DFT results

Within PBEsol on r2SCAN geometries, an extra Mo atom in amorphous InGaZnO4 (charge +5, mean over cells) (remark: not checked against measurements; a learned potential made the glass; charge or spin leaves the guest in some cells; a saddle is unconfirmed; a lower path may be missing) is found to have a migration energy barrier to a distance of 10 Å, referenced to the lowest site of 6.62 eV.
An O atom (bonded to 1 In, 1 Ga and 2 Zn; 2.60 Å from the defect) at interstitial H (charge -1; as H on metal; nearest metals Ga at 1.6 Å, In at 2.5 Å, In at 2.8 Å, In at 3.1 Å and Ga at 3.2 Å) in a-InGaZnO4 was studied in r2SCAN (remark: such values missed their lab check; a learned potential made the glass; usually not the lowest form at this charge; the sign means little, as η is near 1), where its C_Q (e²qQ/h) of ¹⁷O equals -1.94 MHz and its quadrupolar asymmetry parameter ηQ equals 0.96.
an isolated system of one neutral potassium atom and one neutral titanium atom (lowest electronic state found, the interaction energy over the bare nuclei's repulsion) was studied in scalar-relativistic r2SCAN (remark: not checked against measurements), where its interatomic screening function at 0.2 Å separation equals 0.268, its interatomic screening function at 0.25 Å separation equals 0.214, its interatomic screening function at 0.3 Å separation equals 0.169, its interatomic screening function at 0.35 Å separation equals 0.135, its interatomic screening function at 0.4 Å separation equals 0.109 and its interatomic screening function at 0.45 Å separation equals 0.0889.
The reaction Hf(NEtMe)4 → C12H31HfN4* + H* (by C-H scission; Hf(NEtMe)4 = tetrakis(ethylmethylamido)hafnium) at a full inhibitor layer of trimethoxy(propyl)silane (bound by Si(nPr)(OMe)3 → SiC5H13O2* + CH2O* + ½ H2; 2.0 per nm²), less one molecule per cell, on clean W(110) (1.48 nm² cell) was studied in r2SCAN+rVV10 (remark: an unconfirmed saddle; the reference layer relaxed to a lower form), where its Bader net atomic charge of the reacting W at the saddle point equals 0.15 e, its Bader net atomic charge of the reacting C at the saddle point equals 0.33 e and its Bader net atomic charge of the reacting H at the saddle point equals -0.28 e.